Compound; Symmetry; Functional; Result
YCuZn2; Cmcm; r²SCAN; "Y 4d orbital occupancy per atom 2.7; centre of gravity of the occupied Y 4d states with respect to the Fermi energy -2.30 eV; Cu 3d orbital occupancy per atom 9.7; centre of gravity of the occupied Cu 3d states with respect to the Fermi energy -3.42 eV; Zn 3d orbital occupancy per atom 10; centre of gravity of the occupied Zn 3d states with respect to the Fermi energy -7.38 eV"
Na4MnPu3S8; R-3m; r²SCAN; "Mn 3d orbital occupancy per atom 5.3; centre of gravity of the occupied Mn 3d states with respect to the Fermi energy -3.03 eV; Pu 6d orbital occupancy per atom 2.2; Pu 5f orbital occupancy per atom 5.2; centre of gravity of the occupied Pu 5f states with respect to the Fermi energy -1.32 eV; S 3p orbital occupancy per atom 4.8"
C36H20N10O10Pb2; P-1; r²SCAN+rVV10; "O 2p orbital occupancy per atom 4.6; barycentre of the filled part of the O 2p band referenced to the valence band edge Ev -3.17 eV; N 2p orbital occupancy per atom 3.2; barycentre of the filled part of the N 2p band referenced to the valence band edge Ev -4.40 eV; H 1s orbital occupancy per atom 0.7; barycentre of the filled part of the H 1s band referenced to the valence band edge Ev -5.82 eV"
K4CrS4; P4_2/nmc; r²SCAN+rVV10; "K 3p orbital occupancy per atom 6.0; barycentre of the filled part of the K 3p band referenced to the valence band edge Ev -13.80 eV; Cr 3d orbital occupancy per atom 4.8; barycentre of the filled part of the Cr 3d band referenced to the valence band edge Ev -2.67 eV; S 3p orbital occupancy per atom 5.0; barycentre of the filled part of the S 3p band referenced to the valence band edge Ev -2.18 eV"
Ti6RuSi2; P-62m; r²SCAN; "Ti 3d orbital occupancy per atom 2.9; centre of gravity of the occupied Ti 3d states with respect to the Fermi energy -1.56 eV; Ru 4d orbital occupancy per atom 7.4; centre of gravity of the occupied Ru 4d states with respect to the Fermi energy -2.94 eV; Si 3p orbital occupancy per atom 3.2; centre of gravity of the occupied Si 3p states with respect to the Fermi energy -3.12 eV"
NbRh3Sn2; Imma; r²SCAN; "Sn 5p orbital occupancy per atom 2.6; centre of gravity of the occupied Sn 5p states with respect to the Fermi energy -4.39 eV"
Ti3Pt4Bi2Sb2; I-42m; r²SCAN; "Bi 6p orbital occupancy per atom 3.6; barycentre of the filled part of the Bi 6p band referenced to the valence band edge Ev -3.04 eV; Sb 5s orbital occupancy per atom 1.6; barycentre of the filled part of the Sb 5s band referenced to the valence band edge Ev -10.02 eV; Sb 5p orbital occupancy per atom 3.6; barycentre of the filled part of the Sb 5p band referenced to the valence band edge Ev -3.70 eV"
C10H6ClNO2; P2_1/c; r²SCAN+rVV10; "C 2p orbital occupancy per atom 2.7; barycentre of the filled part of the C 2p band referenced to the valence band edge Ev -4.93 eV; H 1s orbital occupancy per atom 0.7; barycentre of the filled part of the H 1s band referenced to the valence band edge Ev -5.94 eV; O 2p orbital occupancy per atom 4.3; barycentre of the filled part of the O 2p band referenced to the valence band edge Ev -4.53 eV"
HfMnGa2; P4/mmm; r²SCAN; "Hf 5d orbital occupancy per atom 3.4; centre of gravity of the occupied Hf 5d states with respect to the Fermi energy -2.43 eV; Mn 3d orbital occupancy per atom 5.6; centre of gravity of the occupied Mn 3d states with respect to the Fermi energy -2.83 eV; Ga 4s orbital occupancy per atom 1.1; centre of gravity of the occupied Ga 4s states with respect to the Fermi energy -6.99 eV"
Ti2VO3(PO4); P1; r²SCAN+U; "Ti 3d orbital occupancy per atom 2.0; barycentre of the filled part of the Ti 3d band referenced to the valence band edge Ev -4.62 eV; V 3d orbital occupancy per atom 3.4; barycentre of the filled part of the V 3d band referenced to the valence band edge Ev -1.09 eV; P 3p orbital occupancy per atom 1.0; barycentre of the filled part of the P 3p band referenced to the valence band edge Ev -8.32 eV"
Mg2ZnRuO6; R3; r²SCAN; "Zn 3d orbital occupancy per atom 9.9; centre of gravity of the occupied Zn 3d states with respect to the Fermi energy -5.08 eV; Ru 4d orbital occupancy per atom 5.4; centre of gravity of the occupied Ru 4d states with respect to the Fermi energy -4.79 eV; O 2p orbital occupancy per atom 5.1; centre of gravity of the occupied O 2p states with respect to the Fermi energy -3.05 eV"
LaZn2AsN; Cmcm; r²SCAN; "As 4s orbital occupancy per atom 1.7; centre of gravity of the occupied As 4s states with respect to the Fermi energy -12.00 eV; As 4p orbital occupancy per atom 4.2; centre of gravity of the occupied As 4p states with respect to the Fermi energy -4.22 eV; N 2p orbital occupancy per atom 4.4; centre of gravity of the occupied N 2p states with respect to the Fermi energy -3.56 eV"